Computed values

Formula & Case & Method & Remark & Result \\
\hline
β-Si3N4(0001) with 6.0 NH2 and 6.0 NH per nm² & adsorbed product of the step N-H* + Ta(NtBu)(NEt2)3 → N-Ta(NtBu)(NEt2)2* + HNEt2, coverage 0.67 per nm² & r²SCAN on r²SCAN+rVV10 geometries & the product may have lower forms & vacuum level with the adsorbate relative to that of the adsorbate-free surface 0.03 eV \\
*CH$_3$C(O)CHC(CH$_2$)O + *O → *CH$_2$C(O)CHC(CH$_2$)O + *OH on Ir(100) & - & RPBE//rev-vdW-DF2 & - & transition-state energy relative to the separately adsorbed reactants 0.77 eV \\
hexagonal lanthanum oxide & $\mathrm{Hf_{La}}$–$\mathrm{Y_{La}}$ complex, charge 0, spin 1/2, about C1 symmetry, nucleus: La with 7 O at 2.34 to 2.67 Å, 6.59 Å from the atom with the most spin & r²SCAN on HSE06 geometries & - & Voronoi spin population of the atom 0.006 electrons \\
6-atom tin nucleus on the clean TiC(100) surface & before reaction with the surface & RPBE & the same calculation in r2SCAN+rVV10 missed its lab check; a larger cell may hold a lower, longer shape & energy of the non-flat (heaped or upright) geometry referenced to the flat-lying geometry 0.75 eV \\